formula  space group  system  theory  remark  result  observed
Ba3SiO5  I4/mcm  -  LDA+U  -  computed largest gap near E$_{F}$ 3.398 eV; computed HOMO-LUMO gap 3.398 eV  -
CaHgBr2  R-3m  -  PBEsol  -  elastic tensor component C$_{44}$ -0.27 GPa  -
intermetallic NbAuAl (11$\bar{2}$0) surface  P$\bar{6}$m2  8.7 Å film  PBEsol  -  specific surface energy 1.81 J m⁻²  -
gray As  R-3m  under +2.4% of biaxial strain in the (0001) plane  rev-vdW-DF2  -  unit cell dimension a 3.907 Å  unstrained As (arsenic structure, R-3m): a = 3.76, c = 10.555 Å (299 K, X-ray diffraction)
Cr2Si2O7  C2/m  Zn substituting for Cr, 1 in 6  PBEsol  not the ground state  net spin magnetic moment per cell 14 μ_B; largest on-site spin moment 2.446 μ_B  -
Hf2NbIr9  P-3m1  -  r2SCAN  -  D$_{calc}$ 19.92 g/cm³; average nearest-neighbor distance ⟨d$_{NN}$⟩ 2.758 Å; unit cell dimension a 5.553 Å; c-axis length 6.803 Å; mean nearest-neighbour (NN) distance of niobium for a coordination number of 12 2.764 Å; mean nearest-neighbour (NN) distance of hafnium for a coordination number of 12 2.783 Å  -
terbium boride TbB$_{6}$  Pm$\bar{3}$m  -  PBEsol  -  unit cell dimension a 4.088 Å  a = 4.105 Å (cubic)
MoSi2-type Au$_{2}$Al (1 0 1) surface  -  12.4 Å film  vdW-DF  doubtful: it includes the strain energy of another functional's geometry  specific surface energy 0.97 J m⁻²  -
ytterbium nickel phosphide YbNi$_{4}$P$_{2}$  P4$_{2}$/mnm  (0 0 1) surface plane, 7.1 Å film  MACE-MPA-0 (machine-learned potential)  -  specific surface energy 1.86 J m⁻²  -
intermetallic AgCuNiSn  R$\bar{3}$m  neutral V$_{Sn}$ center (next to 6 Cu and 2 Ni), 32-atom cell, from the pure elements  HSE06  doubtful: it includes the strain energy of another functional's geometry  ΔE$_{f}$ 0.77 eV  -
Ti3PdAl2  Cmmm  -  HLE17  -  electronic DOS in a window of about ±0.2 eV centered on the Fermi energy 1.041 states/eV per atom  -
iron cobalt boride Fe$_{2}$CoB$_{2}$  P4/mbm  (1 0 1) surface plane, 7.6 Å film  r2SCAN  -  electronic DOS in a window of about ±0.2 eV centered on the Fermi energy 0.546 states/eV per atom; spin polarization P close to the Fermi level -34.82 %; largest on-site spin moment 2.893 μ_B  -
Ag$_{2}$SnSe$_{2}$Te (0 1 0) surface  Cmc2$_{1}$  11.3 Å film  LDA  doubtful: it includes the strain energy of another functional's geometry  specific surface energy 0.30 J m⁻²  -
potassium silver antimonide K$_{2}$AgSb  Cmcm  Se$_{Sb}$ center, 12.5% Se  PBEsol+D3(BJ)  -  computed largest gap near E$_{F}$ 0.932 eV; computed HOMO-LUMO gap 0.000 eV  -
Fe2NiAs  I-4  -  PET-OMat-S (machine-learned potential)  -  elastic tensor component C$_{44}$ 51.35 GPa; polycrystalline Poisson's ratio ν (Hill average) 0.348; polycrystalline longitudinal sound velocity 4.832 km s⁻¹; polycrystalline transverse sound velocity 2.330 km s⁻¹; θ$_{D}$ from the mean sound velocity 337.9 K  -
F1 H2 K2 Rb1  No. 139  (110) face, film 11.2 angstroms in thickness  r2SCAN  -  ionization potential 3.79 eV  -
gold indium bismuth antimonide Au$_{2}$In$_{2}$BiSb  P$\bar{4}$m2  neutral V$_{In}$ center (site 1 of 2), 24-atom cell, from the pure elements  LDA  -  ΔE$_{f}$ 1.41 eV  -
Sc$_{3}$C$_{2}$Sb  P6$_{3}$/mmc  -  optB88-vdW  -  electronic DOS in a window of about ±0.4 eV centered on the Fermi energy 0.557 states/eV per atom  -
cesium potassium indium chloride Cs$_{2}$KInCl$_{6}$  Fm$\bar{3}$m  Cd$_{In}$ center, 1 in 4  rMS-RPBEl  -  net spin magnetic moment per cell 0.998 μ_B; largest on-site spin moment 0.111 μ_B  -
intermetallic Ba$_{7}$Al$_{13}$  P$\bar{3}$m1  Hg$_{Al}$ center (11-fold site), 1 in 26  r2SCAN+SOC  -  electronic DOS in a window of about ±0.4 eV centered on the Fermi energy 0.443 states/eV per atom  -
VCr5Pd2  P-4m2  -  PBEsol  -  atomic volume 12.3 Å³ per atom  -
cadmium arsenide CdAs$_{2}$  I4$_{1}$22  Bi$_{Cd}$ center, 1 in 8  HSE06  doubtful  net spin magnetic moment per cell 0.250 μ_B; largest on-site spin moment 0.070 μ_B  -
hafnium molybdenum oxide HfMoO$_{4}$  I4$_{1}$/amd  (1 1 0) surface plane, 5.3 Å film  N12  -  ionization potential 3.70 eV  -
CdI2-type SiS$_{2}$  P$\bar{3}$m1  Ge$_{Si}$ center, 1 in 9  r2SCAN+D3(BJ)  -  unit cell dimension a 3.290 Å; c-axis length 5.855 Å; avg. dopant–NN distance (6 neighbors) 2.372 Å; relative change in volume per atom 1.039 %  -
AgNbO3  P21/c  -  SG4  -  average electron effective mass 0.57 m_e  -
RhNi4  I4/mmm  (110) surface, 3.6 Å film  MACE-MPA-0 (machine-learned potential)  -  specific surface energy 2.08 J m⁻²  -
intermetallic Ca$_{3}$Ni$_{2}$Sn$_{4}$  C2/m  -  BEEF-vdW  -  electronic DOS in a window of about ±0.2 eV centered on the Fermi energy 0.550 states/eV per atom  -
TiW2  I4/mmm  (001) surface, 4.7 Å film  MVS  -  computed bandgap energy 0.00 eV  -
CaInB$_{2}$O$_{6}$  R$\bar{3}$  Ga$_{In}$ center, 1 in 4  PBEsol  -  electronic DOS in a window of about ±0.4 eV centered on the Fermi energy 0.494 states/eV per atom  -
Ga$_{5}$P$_{2}$As$_{2}$Sb  C2  -  PBEsol+D3(BJ)  doubtful: it includes the strain energy of another functional's geometry  ΔH$_{f}$ -0.26 eV per atom  -
Zn$_{6}$Se$_{5}$Te (10$\bar{1}$0) surface  P31m  6.0 Å film  HSE06  -  computed bandgap energy 3.19 eV  -
HfZr3Se8  R-3m  neutral Zr interstitial, 24-atom cell, from the pure elements  PET-OMAD-S+D3(BJ) (machine-learned potential)  -  ΔE$_{f}$ -2.62 eV  -